r²SCAN run on Mg3PtPd2Ga3 (P-62m) finished: lattice parameter a = 6.929 Å, c-axis length = 3.636 Å, crystal density = 7.577 g/cc, mean distance to the closest neighbouring atom = 2.642 Å, min. internuclear distance = 2.579 Å